DFT results

ZrAl$_{2}$O$_{5}$ [No. 63], -0.5% biaxial strain in the (001) plane | evGW0@r²SCAN | theoretical direct band gap: 7.522 eV
Ga$_{4}$InSb$_{5}$ [No. 119] | PET-OMat-S+D3(BJ) (machine-learned potential) | G$_{Hill}$: 25.91 GPa | VRH-averaged elastic modulus E: 65.86 GPa | stiffness matrix element C11: 86.78 GPa | stiffness matrix element C12: 20.10 GPa | stiffness matrix element C13: 36.65 GPa | stiffness matrix element C33: 70.44 GPa